Computed values

## wurtzite CdSe in P63mc, +2% biaxial strain in the (10-10) plane
HSEsol results
computed band gap: 1.32 eV
experiment: unstrained CdSe (P63mc): band gap 1.74 eV (300 K)

## Fe2Si in P-3m1, biaxially strained by +1% in the (0001) plane
GGA-PBEsol results
near-Fermi-level density of states (DOS, window half-width ≈ 0.2 eV): 0.579 states/eV per atom
electron spin polarization in an energy window around EF: 52.26 %
maximum site-projected spin moment: 2.564 μ_B
strain energy: 3.495 meV per atom
average of the two in-plane principal stresses (tension taken as positive): 5.341 GPa

## GeSiC2 in P-6m2
rev-vdW-DF2 results
remark: without LO-TO splitting
highest Γ-point phonon frequency: 910 cm-1

## Ga4AlN5 in I-4
PET-OMat-S+D3(BJ) (machine-learned potential) results
atomic volume: 11.3 Å³/atom